{"compound": "wurtzite CdTe (101̄0)", "space_group": "No. 186", "system": "4.0 Å thick film", "method": "r2SCAN+D4", "conduction band minimum below the vacuum level [eV]": 3.36, "lab value": "CdTe (F-43m): electron affinity = 4.28 eV (p-type)"}